Calculated properties

Within dielectric-dependent r2SCAN hybrid on r2SCAN geometries, the Frank partial of vacancy type in GaAs (F-43m) (Burgers vector 1/3⟨111⟩, line along ⟨110⟩, fault plane (111), lowest core structure found, dipole array with cores 18 Å apart) (remark: the same calculation in HSE06 missed its lab check) is found to have a topmost filled level over both cores, measured from the top of the bulk valence band, at a bulk gap of 1.37 eV of 0.09 eV and a lowest empty electronic level of the two cores, referenced to the bulk E_v (E_g,bulk = 1.37 eV) of 1.23 eV.
a neutral Nb atom interacting with a neutral Tc atom in vacuum (lowest-lying state found, measured from the free-atom dissociation limit) was studied in scalar-relativistic Hartree-Fock (remark: not checked against measurements), where its pair interaction energy at an interatomic distance of 1.3 Å equals 38.68 eV, its pair interaction energy at an interatomic distance of 1.4 Å equals 22.82 eV, its pair interaction energy at an interatomic distance of 1.5 Å equals 13.58 eV, its pair interaction energy at an interatomic distance of 1.6 Å equals 8.274 eV, its pair interaction energy at an interatomic distance of 1.8 Å equals 3.258 eV and its pair interaction energy at an interatomic distance of 2 Å equals 1.295 eV.
Within ωB97M-V//ωB97X-D3(BJ), the homogeneous gas reaction in which In(CH3)3 and AlH3 swap ligands to yield InH(CH3)2 and AlH2(CH3) (remark: not checked against measurements) is found to have a H(products) − H(reactants) at 298 K of -26.0 kJ/mol, a Gibbs free energy of reaction at 100 °C and 1 bar of -31.2 kJ/mol, a Gibbs free energy of reaction at 200 °C and 1 bar of -32.9 kJ/mol, a Gibbs free energy of reaction at 300 °C and 1 bar of -34.6 kJ/mol and a Gibbs free energy of reaction at 400 °C and 1 bar of -36.4 kJ/mol.
One Ar atom in H-containing amorphous SiBCN (8 at.% H, simulated as Si28B24N54C8H10) (transition state at the bottleneck of one simulation cell, in a ring of 8 Si, 3 B and 11 N atoms, centered 1.98 Å from the nearest atom of the unperturbed glass, shortest contact Ar–H 2.27 Å) was studied in r2SCAN+rVV10 (remark: the glass is a bond-switching model), where its Ar Bader charge equals -0.03 e, its largest atomic displacement u_max (glass atoms only) equals 0.52 Å and its glass strain energy equals 0.47 eV.
Within r2SCAN + Landauer transport, O impurity at the bcc Mo Σ9 (114)[1-10] symmetric tilt GB (solute in interstitial positions, 1.19 per nm² of boundary area) (remark: this method missed its lab check on pure metals' clean boundaries) is found to have a Δγ_GB (specific resistance change from the clean GB) of 0.083 fΩ m², an area-specific resistance of 0.974 fΩ m², a mean electron reflection probability of 54.5 % and a ballistic Landauer conductance per unit area of 0.5596 ×10¹⁵ S/m².
The reaction In* + 3 F* + 2 SiCl4(g) → In vacancy + InFCl2(g) + 2 SiFCl3(g) at a top In atom (originally bonded to 3 O and 3 F) on fluorinated bixbyite In2O3(111) with 3.4 F/nm² (periodic surface cell, 1.78 nm² in area) was studied in HSE06-D3(BJ)//r2SCAN+rVV10 (remark: r2SCAN+rVV10 missed its lab check on which materials etch), where its overall reaction energy, normalised to the number of atoms removed equals 3.88 eV.
Within r2SCAN with HSE06 band edges, the N_O defect in cubic Y2O3 (Ia-3) (remark: the host's gap may be too narrow; this method missed its lab check) is found to have a (3+/2+) level relative to the valence band maximum of 1.12 eV, a (3+/2+) level's depth below the conduction band minimum of 4.53 eV, a (2+/0) level relative to the valence band maximum of 1.60 eV, a (2+/0) level's depth below the conduction band minimum of 4.05 eV, a (0/-) level relative to the valence band maximum of 2.46 eV and a (0/-) level's depth below the conduction band minimum of 3.20 eV.
Within r2SCAN-D4//PBE0-D3(BJ), the gas-phase reaction Mo((CH3)3CN)2Cl2 → Mo((CH3)3CN)(NH)Cl2 + CH3C(CH2)CH3 (remark: not checked against measurements) is found to have a 298 K enthalpy of reaction of 104.1 kJ/mol.